{"formula": "GdAuCu4Zn", "sg": "Pnma", "xc": "PBE+U", "ΔH_f [eV atom⁻¹]": -0.28}